Simulation summary

When gaseous YH(NH2) (name: amidohydridoyttrium) is calculated with ωB97M-V//ωB97X-D3(BJ) (remark: not checked against measurements), the adiabatic ionisation energy is 5.70 eV.

When gaseous NHBr (name: bromohydridonitrogen) is calculated with PBE0-D3(BJ)//ωB97X-D3(BJ) (remark: not checked against measurements; a ground state's spin is unsure), the adiabatic ionisation energy is 10.11 eV.

We ran CCSD(T)//ωB97X-D3(BJ) on gaseous allyl (name: allyl radical) and found that its adiabatic ionisation energy is 8.09 eV and its EA (adiabatic) is 0.47 eV.

We ran ωB97M-V//ωB97X-D3(BJ) on gaseous AlHCl (name: chlorohydridoaluminium) and found that its adiabatic ionisation energy is 7.32 eV.

When gaseous FeF2(CO)2 (name: dicarbonyldifluoroiron) is calculated with PBE0-D3(BJ)//ωB97X-D3(BJ) (remark: not checked against measurements; a ground state's spin is unsure), the adiabatic ionisation energy is 9.12 eV, the EA (adiabatic) is 2.03 eV and the vertical electron detachment energy of the anion is 2.75 eV.

We ran B2GP-PLYP-D3(BJ)//ωB97X-D3(BJ) on gaseous GaMe2(CH2SiMe3) (name: dimethyl(trimethylsilylmethyl)gallium) (remark: not checked against measurements) and found that its adiabatic ionisation energy is 8.11 eV.

When gaseous GeF2I2 (name: difluorodiiodogermane) is calculated with ωB97M-V//ωB97X-D3(BJ) (remark: not checked against measurements), the adiabatic ionisation energy is 10.08 eV and the EA (adiabatic) is 2.41 eV.

We ran B2GP-PLYP-D3(BJ)//ωB97X-D3(BJ) on gaseous GeF2Br2 (name: dibromodifluorogermane) (remark: not checked against measurements) and found that its adiabatic ionisation energy is 11.11 eV, its vertical electron affinity (VEA) is 0.67 eV, its EA (adiabatic) is 2.05 eV and its vertical electron detachment energy of the anion is 3.54 eV.